{"compound": "beta-Ga2O3", "space_group": "C2/m", "system": "F on O's site next to Fe on Ga's site, charge +1, spin 5/2, on the O site with 3 Ga at a mean 1.91 Å and the Ga site with 6 O at a mean 2.00 Å, about C1 symmetry, nucleus: O with 3 Ga at 1.87 to 2.14 Å and 1 Fe at 2.02 Å, 2.02 Å from the atom with the most spin", "method": "DD-PBE0 on HSE06 geometries", "isotropic hyperfine interaction with the oxygen-17 nucleus [MHz]": -10.2, "anisotropic ¹⁷O hyperfine coupling constant b (A∥ = a + 2b) [MHz]": -2.83, "¹⁷O quadrupole coupling constant [MHz]": -2.54, "Voronoi atomic spin population ρ [electrons]": 0.094}
{"compound": "a Si dangling bond (backed by three C) near the interface of SiO2 on the polar faces of 4H-SiC (model 3)", "system": "0.6 Å into the 4H-SiC from interface 1, the Si face, (0001), of 4H-SiC against SiO2, total charge 0, reaction: Si-H → bare Si + H on a nearby anion", "method": "HSE06 + transition-state theory with a kT/h prefactor", "remark": "one path at one site in one model; this method missed its lab check", "log10 of the zero-point-energy-corrected forward reaction frequency in Hz (s⁻¹) at 125 °C": -27.5, "log10 of the zero-point-energy-corrected forward reaction frequency in Hz (s⁻¹) at 400 °C": -10.7}